Computed values

Cd4SSe3 [Pmm2, #25] was studied in r2SCAN, where its V/N equals 28.0 A^3/atom.

Bi_Se^× (site 2 of 4) in a sheet of BiSb3Se4Te2 (simulation box of 20 atoms) was studied in HSE06 (remark: doubtful), where its EA equals 5.00 eV.

Within PBEsol, a sheet of Ta2SeS3 (remark: doubtful) is found to have a DOS near EF (about ±0.4 eV) of 0.597 states/eV per atom.

HgCd2Mg2Te5 [C2, #5] was studied in r2SCAN+D3(BJ)-ATM, where its E_form equals -0.66 eV atom⁻¹.